Ta3NaAg2O9 (P-3m1) by DFT (PBEsol) → direction-averaged hole mass mh (harmonic mean) 1.759 mₑ
ordered K0.5Na0.5LiSe (P4mm) by PET-MAD-S 1.6 (machine-learned potential) → C44 11.76 GPa, νH 0.283, aggregate compressional wave velocity VP 3.871 km/s, transverse elastic wave velocity in the polycrystal 2.130 km/s, Debye temperature derived from elastic moduli 250.2 K
GaAl3AsSb3 (P3m1) by PBEsol+D3(BJ) → C44 23.09 GPa, νH 0.294, HV (empirical estimate) 4.308 GPa, aggregate compressional wave velocity VP 4.615 km/s, transverse elastic wave velocity in the polycrystal 2.492 km/s, Debye temperature derived from elastic moduli 277.1 K
VK3O8 (I-42m) by HSE06 hybrid DFT → calculated band gap 3.1 eV
InCu2CaS4 (I-42m) by HSEsol → calculated band gap 0.0 eV
Al3GaBAs5 (R3m) by DFT (PBEsol) → Debye temperature derived from elastic moduli 382.5 K
BiSb3Te6 (Pm) by r2SCAN+D4 → me* 0.12 mₑ
CsVN2 (Fd-3m) by HSE06 hybrid DFT → volume 18 Å³/atom
Al6VMo (P4/mmm) by HSE06 hybrid DFT → B0 143 GPa
Al4In3P7 (R3m) by PET-OMAD-S (machine-learned potential) → volume 22 Å³/atom
aluminum orthoniobate (Pnc2) by SevenNet-0 (machine-learned potential) → polycrystalline shear modulus in the Voigt-Reuss-Hill approximation 71.67 GPa, Young's modulus (Voigt–Reuss–Hill average) 191.6 GPa, νH 0.337, aggregate compressional wave velocity VP 7.746 km/s, transverse elastic wave velocity in the polycrystal 3.845 km/s, Debye temperature derived from elastic moduli 586.8 K
dizinc titanate (Fd-3m) by RS-DDH → calculated band gap 5.6 eV [expt.: optical gap = 3.44 eV (cubic inverse spinel, direct Tauc plot, phase assigned within multiphase powder, diffuse reflectance Tauc plot)]